CrRu₂Ga (space group Fm3̄m) by SevenNet-l3i5 (machine-learned potential) -> lowest zone-centre optic mode frequency (negative when imaginary) 135.7 cm^-1
MnFeCo₂Ni₈ (space group Fmm2) by rev-vdW-DF2 -> electronic density of states near the Fermi level (within about 0.4 eV) 1.309 states/eV per atom, spin polarization near the Fermi level -40.41 %, highest spin magnetic moment among all atomic sites 2.945 μ_B
AgZrTa (space group Cmme) by DFT-PBEsol -> density 11.28 g/cm³, nearest-neighbor distance averaged over all atoms 2.839 Å, a-axis length 3.571 Å, b-axis length 4.612 Å, c lattice constant 13.59 Å, mean Ag-site bond distance (CN = 14) 3.074 Å
CsInTe2 (space group I-4m2) by DFT-PBEsol -> elastic-constant Debye temperature T_D 148.9 K